First-principles data

amorphous In-Ga-O with In:Ga = 1:2, In atom (bonded to 6 O; to 5 O without the defect; 2.55 Å from the defect) at interstitial H (charge +1; as a hydroxyl; nearest metals Ga at 2.3 Å, In at 2.6 Å, In at 2.6 Å, Ga at 2.7 Å and Ga at 2.7 Å)
functional: r2SCAN
remark: not checked against measurements; a learned potential made the glass; without the cell's charged background, about 0.2 eV higher per unit of positive charge; with the core hole its sign may differ
initial-state In 1s core-level binding energy shift relative to the In average in the defect-free film: 0.09 eV
initial-state In 1s core-level binding energy shift relative to the same atom in the defect-free structure: 0.22 eV

amorphous In-Ga oxide (In:Ga = 3:1), In atom (neighbours O at 2.09, 2.14, 2.20, 2.28 and 2.51 Å; H at 1.86 Å; nearest metal In at 3.06 Å; 1.86 Å from the defect) at an O vacancy holding one H (charge +1; as H on metal; the missing O was bonded to 3 In and 1 Ga; nearest metals In at 2.0 Å, In at 2.4 Å, Ga at 2.5 Å, In at 2.6 Å and In at 2.8 Å)
functional: r2SCAN
remark: not checked against measurements; a learned potential made the glass; includes a lasting rearrangement of the glass; without the cell's charged background, about 0.2 eV higher per unit of positive charge; with the core hole its sign may differ
initial-state In 1s core-level binding energy shift relative to the In average in the defect-free film: 0.22 eV
initial-state In 1s core-level binding energy shift relative to the same atom in the defect-free structure: 0.35 eV

a-In–Ga–Zn–O with cation ratio In:Ga:Zn = 1:4:1, In atom (bonded to 5 O; 3.99 Å from the defect) at an O vacancy (charge +2; the missing O was bonded to 3 Ga; nearest metals Ga at 2.4 Å, Ga at 2.8 Å, Ga at 2.9 Å, Ga at 3.2 Å and Ga at 3.3 Å)
functional: r2SCAN
remark: not checked against measurements; a learned potential made the glass; includes a lasting rearrangement of the glass; without the cell's charged background, about 0.2 eV higher per unit of positive charge; with the core hole its sign may differ
initial-state In 1s core-level binding energy shift relative to the In average in the defect-free film: -0.11 eV
initial-state In 1s core-level binding energy shift relative to the same atom in the defect-free structure: 0.03 eV

amorphous In-Zn-O with In:Zn = 5:1, In atom (bonded to 6 O; 3.32 Å from the defect) at interstitial H (charge +1; as a hydroxyl; nearest metals In at 2.6 Å, In at 2.6 Å, In at 2.6 Å, In at 2.8 Å and Zn at 2.8 Å)
functional: r2SCAN
remark: not checked against measurements; a learned potential made the glass; includes a lasting rearrangement of the glass; without the cell's charged background, about 0.2 eV higher per unit of positive charge; with the core hole its sign may differ
initial-state In 1s core-level binding energy shift relative to the In average in the defect-free film: 0.38 eV
initial-state In 1s core-level binding energy shift relative to the same atom in the defect-free structure: -0.19 eV

amorphous form of InGaZnO4, In atom (bonded to 5 O; 2.68 Å from the defect) at an O vacancy holding two H (charge 0; as one H on metal and a hydroxyl; the missing O was bonded to 3 In; nearest metals In at 2.0 Å, In at 2.2 Å, In at 2.3 Å, Zn at 3.0 Å and In at 3.2 Å)
functional: r2SCAN
remark: not checked against measurements; a learned potential made the glass; includes a lasting rearrangement of the glass; with the core hole its sign may differ
initial-state In 1s core-level binding energy shift relative to the In average in the defect-free film: 0.32 eV
initial-state In 1s core-level binding energy shift relative to the same atom in the defect-free structure: 0.17 eV

amorphous form of In2O3, In atom (bonded to 5 O; 2.83 Å from the defect) at interstitial H (charge -1; as a hydroxyl; nearest metals In at 2.5 Å, In at 2.6 Å, In at 2.8 Å, In at 2.9 Å and In at 3.0 Å)
functional: r2SCAN
remark: not checked against measurements; a learned potential made the glass; it may ionize in a larger cell; metals trap two of the electrons, and in HSE06 such forms are almost never as stable as charge +1; includes a lasting rearrangement of the glass; without the cell's charged background, about 0.2 eV higher per unit of positive charge; with the core hole its sign may differ
initial-state In 1s core-level binding energy shift relative to the In average in the defect-free film: 0.17 eV
initial-state In 1s core-level binding energy shift relative to the same atom in the defect-free structure: 0.57 eV

a-In–Ga–Zn–O with cation ratio In:Ga:Zn = 5:1:6, In atom (bonded to 6 O; to 5 O without the defect; 3.69 Å from the defect) at an O vacancy holding one H (charge +1; as H on metal; the missing O was bonded to 3 In and 1 Ga; nearest metals Ga at 1.7 Å, In at 2.4 Å, In at 2.4 Å, In at 2.8 Å and Zn at 3.5 Å)
functional: r2SCAN
remark: not checked against measurements; a learned potential made the glass; without the cell's charged background, about 0.2 eV higher per unit of positive charge; with the core hole its sign may differ
initial-state In 1s core-level binding energy shift relative to the In average in the defect-free film: -0.15 eV
initial-state In 1s core-level binding energy shift relative to the same atom in the defect-free structure: 0.01 eV

amorphous In-Ga-O with In:Ga = 2:1, In atom (bonded to 5 O; 2.62 Å from the defect) at interstitial H (charge +1; as a hydroxyl; nearest metals In at 2.6 Å, Ga at 2.6 Å, In at 2.7 Å, In at 2.8 Å and In at 3.5 Å)
functional: r2SCAN
remark: not checked against measurements; a learned potential made the glass; without the cell's charged background, about 0.2 eV higher per unit of positive charge; with the core hole its sign may differ
initial-state In 1s core-level binding energy shift relative to the In average in the defect-free film: 0.30 eV
initial-state In 1s core-level binding energy shift relative to the same atom in the defect-free structure: 0.26 eV

a-In–Ga–Zn–O with cation ratio In:Ga:Zn = 2:1:2, In atom (bonded to 6 O; 3.06 Å from the defect) at interstitial H (charge -1; as a hydroxyl; nearest metals Zn at 2.5 Å, In at 2.8 Å, In at 3.0 Å, In at 3.1 Å and Zn at 3.2 Å)
functional: r2SCAN
remark: not checked against measurements; a learned potential made the glass; metals trap two of the electrons, and in HSE06 such forms are almost never as stable as charge +1; without the cell's charged background, about 0.2 eV higher per unit of positive charge; with the core hole its sign may differ
initial-state In 1s core-level binding energy shift relative to the In average in the defect-free film: 0.27 eV
initial-state In 1s core-level binding energy shift relative to the same atom in the defect-free structure: -0.01 eV

a-In–Ga–Zn–O with cation ratio In:Ga:Zn = 3:2:1, In atom (bonded to 6 O; 3.78 Å from the defect) at an O vacancy holding one H (charge -1; as H on metal; the missing O was bonded to 1 In, 1 Ga and 1 Zn; nearest metals In at 1.7 Å, Ga at 1.8 Å, Ga at 2.7 Å, Ga at 3.1 Å and In at 3.7 Å)
functional: r2SCAN
remark: not checked against measurements; a learned potential made the glass; metals trap two of the electrons, and in HSE06 such forms are almost never as stable as charge +1; includes a lasting rearrangement of the glass; without the cell's charged background, about 0.2 eV higher per unit of positive charge; with the core hole its sign may differ
initial-state In 1s core-level binding energy shift relative to the In average in the defect-free film: -0.05 eV
initial-state In 1s core-level binding energy shift relative to the same atom in the defect-free structure: -0.08 eV

amorphous In-Ga-Zn oxide (In:Ga:Zn = 1:3:2), In atom (with a share of the trapped electrons; neighbours O at 2.12, 2.14, 2.21 and 2.33 Å; nearest metal In at 2.91 Å; 1.77 Å from the defect) at an O vacancy (charge 0; the missing O was bonded to 2 In and 1 Ga; nearest metals In at 1.3 Å, In at 1.8 Å, Ga at 2.9 Å, Zn at 3.3 Å and Zn at 3.5 Å)
functional: r2SCAN
remark: not checked against measurements; a learned potential made the glass; with the core hole its sign may differ
initial-state In 1s core-level binding energy shift relative to the In average in the defect-free film: 0.28 eV
initial-state In 1s core-level binding energy shift relative to the same atom in the defect-free structure: 0.47 eV

a-In–Ga–Zn–O with cation ratio In:Ga:Zn = 10:1:1, In atom (bonded to 6 O; 3.91 Å from the defect) at interstitial H (charge +1; as a hydroxyl; nearest metals Zn at 2.5 Å, In at 2.7 Å, In at 2.8 Å, In at 2.8 Å and In at 3.4 Å)
functional: r2SCAN
remark: not checked against measurements; a learned potential made the glass; without the cell's charged background, about 0.2 eV higher per unit of positive charge; with the core hole its sign may differ
initial-state In 1s core-level binding energy shift relative to the In average in the defect-free film: 0.01 eV
initial-state In 1s core-level binding energy shift relative to the same atom in the defect-free structure: 0.08 eV

a-In–Ga–Zn–O with cation ratio In:Ga:Zn = 3:1:1, In atom (bonded to 5 O; to 6 O without the defect; 2.91 Å from the defect) at interstitial H (charge -1; as a hydroxyl; nearest metals Zn at 2.5 Å, Ga at 2.7 Å, In at 2.7 Å, Zn at 2.7 Å and In at 2.9 Å)
functional: r2SCAN
remark: not checked against measurements; a learned potential made the glass; it may ionize in a larger cell; metals trap two of the electrons, and in HSE06 such forms are almost never as stable as charge +1; without the cell's charged background, about 0.2 eV higher per unit of positive charge; with the core hole its sign may differ
initial-state In 1s core-level binding energy shift relative to the In average in the defect-free film: -0.27 eV
initial-state In 1s core-level binding energy shift relative to the same atom in the defect-free structure: 0.18 eV

amorphous In-Ga-Zn oxide (In:Ga:Zn = 2:3:1), In atom (bonded to 5 O; to 6 O without the defect; 2.81 Å from the defect) at interstitial H (charge -1; as H on metal; nearest metals In at 1.9 Å, In at 1.9 Å, In at 2.8 Å, Ga at 3.0 Å and Ga at 3.1 Å)
functional: r2SCAN
remark: not checked against measurements; a learned potential made the glass; usually not the lowest form at this charge; includes a lasting rearrangement of the glass; without the cell's charged background, about 0.2 eV higher per unit of positive charge; with the core hole its sign may differ
initial-state In 1s core-level binding energy shift relative to the In average in the defect-free film: -0.19 eV
initial-state In 1s core-level binding energy shift relative to the same atom in the defect-free structure: 0.23 eV

amorphous In-Zn-O with In:Zn = 1:3, In atom (neighbours O at 2.07, 2.12 and 2.17 Å; H at 1.73 Å; nearest metal Zn at 3.23 Å; 1.73 Å from the defect) at an O vacancy holding one H (charge -1; as H on metal; the missing O was bonded to 3 In and 1 Zn; nearest metals Zn at 1.8 Å, In at 1.9 Å, Zn at 2.0 Å, In at 2.8 Å and In at 3.7 Å)
functional: r2SCAN
remark: not checked against measurements; a learned potential made the glass; it may ionize in a larger cell; metals trap two of the electrons, and in HSE06 such forms are almost never as stable as charge +1; includes a lasting rearrangement of the glass; without the cell's charged background, about 0.2 eV higher per unit of positive charge; with the core hole its sign may differ
initial-state In 1s core-level binding energy shift relative to the In average in the defect-free film: -0.17 eV
initial-state In 1s core-level binding energy shift relative to the same atom in the defect-free structure: -0.15 eV